Calculated properties

According to rev-vdW-DF2, an ordered monolayer of the carboxylic acid C5H10O2 (R-COOH → RCOO* + ½ H2, R = butyl) on bare TiC(100) (remark: not checked against measurements; a small difference, which magnifies errors) has a reaction energy per added molecule (on going from 3.57 to 4.29 per nm², negative if favourable) of -1.1 eV and a reaction energy per added molecule (on going from 4.29 to 5.36 per nm², negative if favourable) of -1.0 eV.
At the LAK on r2SCAN geometries level, an O atom (bonded to 3 Ga; 3.01 Å from the defect) (the lower in coupling of 2 such) at an O vacancy holding one H (charge -1; as H on metal; the missing O was bonded to 3 Ga; nearest metals Ga at 1.7 Å, Ga at 1.7 Å, Ga at 2.0 Å, Ga at 3.3 Å and Ga at 3.3 Å) in amorphous Ga₂O₃ (a-Ga₂O₃) (remark: such values missed their lab check; a learned potential made the glass; metals trap two of the electrons) shows a quadrupole coupling C_Q of ¹⁷O of 5.41 MHz.
According to r2SCAN+rVV10, single Al atom on freestanding 1H-phase MoS₂ monolayer with both S atoms removed from each of two neighbouring columns (remark: this method missed its lab check; at its deepest site the atom has taken the place of one Mo, which it pushed off) has a binding energy (at its deepest site, against the free atom, positive if bound) of 3.31 eV, an energy relative to bulk Al (at its deepest site) of 0.42 eV and an energy relative to an adatom on the pristine sheet (at its deepest site) of -1.74 eV.
At the r2SCAN level, a Zn atom (bonded to 4 O; 2.95 Å from the defect) at an O vacancy with one H 3.6 Å away (charge -1; as H on metal; the missing O was bonded to 1 In and 3 Zn; the metals nearest to the vacant site are In at 2.0 Å, Zn at 2.1 Å, In at 2.4 Å, In at 2.6 Å and Zn at 3.1 Å) in amorphous In-Zn mixed oxide with a molar In-to-Zn ratio of 1:1 (remark: such values missed their lab check; a learned potential made the glass; it may ionize in a larger cell; metals trap two of the electrons, and in HSE06 such forms are almost never as stable as charge +1) shows a quadrupole coupling C_Q of ⁶⁷Zn of -25.8 MHz and a field-gradient asymmetry η of 0.85.
At the r2SCAN level, tantalum trialuminide (#139) (D022, uniaxial [100] tension under a fixed hydrostatic pressure of 4 GPa, all other stress components relaxed, stress and strain taken as increments from the hydrostatic state) (remark: past the first instability in r2SCAN) shows a strain enthalpy (at 13.8% tensile strain) of 182.1 meV/atom, a strain enthalpy (at 14.6% tensile strain) of 200.6 meV/atom, a strain enthalpy (at 15% tensile strain) of 210.3 meV/atom, a strain enthalpy (at 15.6% tensile strain) of 223.9 meV/atom, a strain enthalpy (at 16.2% tensile strain) of 236.4 meV/atom and a strain enthalpy (at 17.5% tensile strain) of 221.9 meV/atom.
At the LDA level, an antiparallel bilayer of CdCl2 in AbC AcB stacking (sites lettered from the bottom, anions in capitals) (remark: not checked against measurements) shows a valence band maximum relative to the vacuum above of -7.962 eV and a conduction band minimum relative to the vacuum above of -4.258 eV.
According to RPBE on r2SCAN geometries, Ag_W in a-W₃₉Si₂₃N₃₈ (sample mean, one value per site) (remark: not checked against measurements; a learned potential made the glass) has a substitution energy (against bulk Ag and bulk W) of 1.12 eV.
According to rev-vdW-DF2, the reaction TaCp2* + H* → Ta(Cp)* + CpH* on N-terminated ε-TaN(10-11) (remark: this method missed its lab check; the barrier may be far too high, as the path may not begin at the reactant's lowest pose) has an activation barrier from the separately adsorbed reactants of 3.30 eV.
At the RPBE//r2SCAN+rVV10 level, the reaction Si(SiH3)4(g) + H* → Si(SiH3)3* + SiH4(g) (exchange with a surface group; the two bonds swap partners) at a surface Si atom on Si(111)-H surface (slab model with a 1.15 nm² lateral cell) (remark: not checked against measurements) shows an adsorption energy before reaction (negative if bound) of 0.28 eV, a reaction energy (from the separated reactants to the separated products) of 0.40 eV, a reaction energy (from the separated reactants to the adsorbed products, before desorption) of 0.68 eV and a desorption energy of the gaseous product of -0.28 eV.
According to RPBE on r2SCAN geometries, the recoil ejection of MoCl from the surface of initially bare Mo(100), then modified (added Cl: 5.1 per nm²) (kick along the outward normal to the group MoCl as a whole with ligands that it shared with its neighbours, which has 9 Mo-Mo and 1 Cl-Mo bonds to the surface and whose Mo lies 2.12 Å below the highest atom, 0.79 nm² cell at 0 K) (remark: the same calculation in r2SCAN missed its lab check on differences between elements' cohesive energies) has a frozen-atom removal energy (to take neutral MoCl far away with every atom frozen) of 6.84 eV.
According to r2SCAN with a full core hole, an O atom (of a hydroxyl; neighbours Ga at 1.93 Å (which has 5 O), In at 2.21 Å (6 O), Ga at 2.34 Å (5 O); H at 0.983 Å; 0.98 Å from the defect) at interstitial H (charge +1; as a hydroxyl; nearest metals Ga at 2.4 Å, In at 2.6 Å, Ga at 2.8 Å, Ga at 2.9 Å and In at 3.0 Å) in amorphous In-Ga oxide (In:Ga = 2:1) (remark: such values missed their lab check; a learned potential made the glass) has a shift of the onset of the O K-edge absorption (relative to the same atom without the defect) of 1.50 eV and a shift of the centroid of the O K-edge absorption (relative to the same atom without the defect) of 0.83 eV.
According to RPBE on r2SCAN geometries, Ag on Pd's site in Pd2Si (P-62m) (the lowest of the inequivalent sites) (remark: not checked against measurements) has a solution energy (against bulk Ag and bulk Pd) of 0.98 eV.
According to r2SCAN+rVV10, a single Mn adatom on clean RuAl(110) (remark: this method missed its lab check on metal adatoms; the program warned about an electronic state; the slab's magnetism may be an artefact) has an adsorption energy from the free atom (negative if bound) of -3.493 eV.
At the r2SCAN on HSE06 geometries level, Al on Ti's site next to F on O's site in rutile TiO2 (P42/mnm) (charge +1, spin 1/2, about C1 symmetry, nucleus: O with 1 Al at 1.94 Å and 2 Ti at 2.16 to 2.17 Å, with the most spin) (remark: in a test radical the isotropic part was over 25% off the all-electron value) shows an isotropic ¹⁷O hyperfine coupling a of -98.6 MHz and an axial ¹⁷O hyperfine coupling b (A∥ = a + 2b) of -119 MHz.
At the rev-vdW-DF2 level, the cleavage of CH₃OH* into CH₃O* and H* on the (0001) face of ruthenium predosed with 3.1 Me-amd per square nanometre (1.59 nm² cell, Me-amd: N,N'-dimethylacetamidinate) (remark: this method missed its lab check on clean surfaces' barriers) shows an activation barrier from the adsorbed reactant of 0.69 eV, a reverse activation barrier from the separately adsorbed products of 1.08 eV and an energy of the transition state relative to the gas-phase reactant of 0.40 eV.
According to LAK + Landauer transport, the phosphorus-containing Σ = 7 (321)[1̄11] symmetrical tilt boundary in face-centred cubic Ir (substituted for Ir, areal solute concentration 1.21 atoms/nm²) (remark: the same calculation in r2SCAN missed its lab check on pure metals' clean boundaries; may not be converged) has a specific resistance added to the clean boundary's of 0.010 fΩ m², a specific resistance of 0.826 fΩ m², a mean electron reflection probability of 62.0 % and a Landauer conductance per area of 0.7497 ×10¹⁵ S/m².
According to G0W0@ωB97X-D3(BJ)//ωB97X-D3(BJ), gaseous FeCp2 (name: bis(cyclopentadienyl)iron) (remark: not checked against measurements) has a binding energy of occupied level 1 (counted from the highest, with levels of like energy grouped) of 6.7 eV, a binding energy of occupied level 2 (counted from the highest, with levels of like energy grouped) of 7.6 eV, a binding energy of occupied level 3 (counted from the highest, with levels of like energy grouped) of 9.0 eV, a binding energy of occupied level 4 (counted from the highest, with levels of like energy grouped) of 9.3 eV, a binding energy of occupied level 5 (counted from the highest, with levels of like energy grouped) of 12.2 eV and a binding energy of occupied level 6 (counted from the highest, with levels of like energy grouped) of 13.0 eV.
According to DD-PBE0 on HSE06 geometries, C on O's site next to Ta on Zr's site in monoclinic ZrO2 (P21/c) (charge 0, spin 1/2, on the O site with 4 Zr at a mean 2.21 Å, about C1 symmetry, nucleus: Zr with 6 O at 2.04 to 2.29 Å and 1 C at 2.35 Å, 2.35 Å from the atom with the most spin) (remark: hardly checked against measurements for such a metal; this charge is never the stable one; the isotropic part lacks core polarization) has an axial ⁹¹Zr hyperfine coupling b (A∥ = a + 2b) of -14.5 MHz.
According to r2SCAN, an O atom (bonded to 2 In and 2 Zn; 2.84 Å from the defect) at an O vacancy holding two H (charge +2; as one H on metal and a hydroxyl; the missing O was bonded to 2 In and 1 Zn; nearest metals Zn at 1.9 Å, In at 2.0 Å, In at 2.0 Å, In at 3.2 Å and Zn at 3.9 Å) in amorphous In-Zn mixed oxide with a molar In-to-Zn ratio of 1:2 (remark: not checked against measurements; a learned potential made the glass; without the cell's charged background, about 0.2 eV higher per unit of positive charge; with the core hole its sign may differ) has an initial-state O 1s binding-energy shift (relative to its element's mean in the defect-free film) of 0.02 eV and an initial-state O 1s binding-energy shift (relative to the same atom without the defect) of -0.08 eV.
At the ωB97M-V//r2SCAN+rVV10 level, Hf(NMe2)4 adsorbed on GaAs(100)-(2×2), ending in As dimers with one H each (molecularly adsorbed at 0.78 per nm²) (remark: not checked against measurements) shows an adsorption energy (negative if bound) of -1.05 eV.
At the r2SCAN level, an O atom (bonded to 3 In; 3.62 Å from the defect) at interstitial H (charge +1; as a hydroxyl; nearest metals Zn at 2.5 Å, Zn at 2.5 Å, In at 2.7 Å, In at 2.7 Å and In at 2.8 Å) in amorphous In-Zn mixed oxide with a molar In-to-Zn ratio of 5:1 (remark: not checked against measurements; a learned potential made the glass; without the cell's charged background, about 0.2 eV higher per unit of positive charge; with the core hole its sign may differ) shows an initial-state O 1s binding-energy shift (relative to its element's mean in the defect-free film) of -0.18 eV and an initial-state O 1s binding-energy shift (relative to the same atom without the defect) of 0.02 eV.
At the r2SCAN level, an O atom (bonded to 1 In and 3 Zn; 3.61 Å from the defect) at an O vacancy with one H 2.5 Å away (charge -1; as H on metal; the missing O was bonded to 1 In and 3 Zn; the metals nearest to the vacant site are Zn at 1.5 Å, Zn at 1.7 Å, In at 2.1 Å, Zn at 2.1 Å and Zn at 3.1 Å) in amorphous In-Zn oxide (In:Zn = 1:3) (remark: such values missed their lab check; a learned potential made the glass; it may ionize in a larger cell; metals trap two of the electrons, and in HSE06 such forms are almost never as stable as charge +1) shows a quadrupole coupling C_Q of ¹⁷O of 3.11 MHz and a field-gradient asymmetry η of 0.55.
At the DD-RSH-CAM level, a lead-for-arsenic substitution in α-arsenic(III) telluride (Wyckoff position 4i, 3-fold coordinated by Te, average bond length 2.67 Å) shows a distance from the Pb atom to its nearest neighbour, Te (charge +1) of 3.06 Å, a displacement of the Pb atom from the lattice site (charge +1) of 0.82 Å, a distance from the Pb atom to its nearest neighbour, Te (charge -1) of 3.01 Å and a displacement of the Pb atom from the lattice site (charge -1) of 0.52 Å.
According to HSE06, a C vacancy near the interface of nitrided SiO2 on the polar faces of 4H-SiC (0.8 Å into the 4H-SiC from interface 2, the C face, (000-1), of 4H-SiC against nitrided SiO2, at a site bonded to 1 O + 3 Si) (remark: one site in one model; a metastable level; the defect moves or rebonds away from this site; this method missed its lab check; includes rebonding) has a vertical level above valence band of 4H-SiC (charge +2 to +1) of 2.80 eV, a relaxation energy after the vertical transition (charge +2 to +1) of 1.83 eV, a vertical level above valence band of 4H-SiC (charge +1 to +2) of -0.13 eV, a relaxation energy after the vertical transition (charge +1 to +2) of 1.10 eV and a mass-weighted displacement ΔQ between the charge states (+2/+1) of 8.8 amu^½ Å.